DFT results

Calculations on a surface Ru atom (bonded to 6 Al and 4 Ru, and to Pt of the adsorbate; level with the adsorbate-free surface's top heavy atom) beside intact adsorbed Pt(MeCp)Me3 on bare RuAl(110) surface (at a coverage of 1.00/nm²) with RPBE ΔSCF on r2SCAN+rVV10 geometries (remark: its lab check passed, but had no case like this; partly dissociated, with a bond stretched by over 18%; its calibration, in a metal, may not carry over; at best metastable, as a reacted form is lower) yield a Ru 3d5/2 binding energy (referenced to the Fermi level, calibrated to one measured line) of 278.79 eV. Calculations on a surface Ru atom (bonded to 9 Ru, and to F of the adsorbate; 1.2 Å below the adsorbate-free surface's top heavy atom; one of 4 alike) beside the adsorbed product of the step WF6 → WF5* + F* on 0.25 ML O(hcp)/Ru(0001)-(2×2) (at a coverage of 0.99/nm²) with RPBE ΔSCF on r2SCAN+rVV10 geometries (remark: its lab check passed, but had no case like this; the product may have lower forms) yield a Ru 3d5/2 binding energy (referenced to the Fermi level, calibrated to one measured line) of 279.74 eV and a ruthenium 3d5/2 core-electron binding energy shift (ΔCEBE) from the same level in the substrate of -0.25 eV.